formula; space group; case; theory; HSE06 donor ionization energy [eV]; depth of the deepest CTL from the closest band edge (HSE06 hybrid functional) [eV]
Cd4SeS3; Pmn21; interstitial N; the study of a defect in HSE06 (with r2SCAN's lattice and size correction); 0.66; 0.66